Computed values

gallium vacancy in the vicinity of the interface between a pseudomorphic Al0.25Ga0.75N layer and GaN(0001), 1.0 Å into GaN from interface 1, Ga-face GaN (0001) / Al0.25Ga0.75N, 4-fold N coordination by TASK (remark: one site in one model; the same calculation in HSE06 missed its lab check) -> Et − Ev (0/-1), GaN 0.88 eV, Et − Ev (-1/-2), GaN 1.31 eV, Et − Ev (-2/-3), GaN 1.73 eV
an N vacancy near the interface of Si3N4 on the polar faces of GaN, 1.4 Å into the GaN from interface 1, the Ga face, (0001), of GaN against Si3N4, at a site bonded to 4 Ga by TASK (remark: one site in one model; a lower state of another sort isn't counted; the same calculation in HSE06 missed its lab check) -> Et − Ev (0/-1), GaN 2.79 eV
C on Ga's site with added H near the interface of SiO2 on the polar faces of GaN, 3.7 Å deep in GaN, interface 1, Ga-face (0001) GaN/SiO2 by TASK (remark: one site in one model; the passivant doesn't stay bonded at the defect; the same calculation in HSE06 missed its lab check) -> Et − Ev (+2/0), GaN 1.41 eV
V_Ga-H complex near the interface of Al2SiO5 on GaN(0001), 3.5 Å deep in GaN, interface 1, Ga-face (0001) GaN/Al2SiO5 by DFT-HSE06 (remark: one site in one model; a metastable level; a broken-symmetry spin state; this method missed its lab check) -> Et − Ev (+1/0), GaN 0.70 eV
interstitial H near the interface of HfO2 on GaN(0001), 2.5 Å into the GaN from interface 1, the Ga face, (0001), of GaN against HfO2, bonded to 1 N at charge +1, bonded to 3 Ga at charge -1 by HISS (remark: one site in one model; one charge is only metastable; the same calculation in HSE06 missed its lab check) -> Et − Ev (+1/0), GaN 4.34 eV
interstitial O near the interface of Al2O3 on GaN(0001), 3.8 Å into the amorphous Al2O3 from interface 1, the Ga face, (0001), of GaN against Al2O3, bonded to 2 Al + 1 Ga at charge 0, bonded to 2 Al + 1 Ga at charge -2 by DFT-r2SCAN (remark: one site in one model; includes a wider rearrangement of the stack; the defect moves or rebonds away from this site; the same calculation in HSE06 missed its lab check) -> Et − Ev (0/-2), GaN 0.35 eV